Tl2Cr3Te6 (space group C2/m) / r2SCAN+rVV10 / heat of formation -0.41 eV atom⁻¹